DFT results

Task: estimate the MACE-MPA-0 (machine-learned potential) result for dipotassium tellurate (space group I4/mmm).
Answer: E_form -1.52 eV per atom

Q: What does r²SCAN+rVV10 give for WCu (space group P4/mmm)?
A: The E_form is 0.40 eV per atom.

Task: estimate the r2SCAN meta-GGA result for YInO2S (space group P4mm).
Answer: E_form -2.49 eV per atom

Task: estimate the AM05 result for Y3CuAl3Ge2 (space group P-62m).
Answer: E_form -0.70 eV per atom

Q: What does RPA@r²SCAN give for palladium monosilicide (space group P4/nmm)?
A: The E_form is -0.45 eV per atom.
In the lab, PdSi (Pnma) shows a formation enthalpy of -57.8 kJ/mol.

Q: What does HSE06 hybrid DFT give for NbMoSi4C6 (space group Pmm2)?
A: The E_form is 0.03 eV per atom.

Q: What does HSE06 hybrid DFT give for BeMn3Se4 (space group Cm)?
A: The E_form is -0.96 eV per atom.

Q: What does r2SCAN meta-GGA give for SrZn2Al2 (space group I4/mmm)?
A: The E_form is -0.33 eV per atom.

Q: What does GGA-PBEsol give for SrBa2Br5Cl (space group Cm)?
A: The E_form is -2.40 eV per atom.

Task: estimate the MACE-MPA-0 (machine-learned potential) result for Mg5ZnO6 (space group P4/mmm).
Answer: E_form -2.60 eV per atom

Q: What does GGA-PBEsol give for Li2BaSrSb2 (space group P-3m1)?
A: The E_form is -0.98 eV per atom.

Task: estimate the LAK result for In3Al2PAs4 (space group R3m) (remark: doubtful: it includes the strain energy of another functional's geometry).
Answer: E_form -0.47 eV per atom

Task: estimate the DFT-LDA result for BaSr2MgO (space group P4/mmm).
Answer: E_form -1.22 eV per atom

Q: What does GGA-PBEsol give for YGa3O6 (space group R3)?
A: The E_form is -2.34 eV per atom.

Q: What does DFT-LDA give for In5PAs2Sb2 (space group Imm2) (remark: doubtful: it includes the strain energy of another functional's geometry)?
A: The E_form is -0.15 eV per atom.

Task: estimate the revTPSS result for WPt2S2Se4 (space group P3m1) (remark: doubtful: it includes the strain energy of another functional's geometry).
Answer: E_form -0.27 eV per atom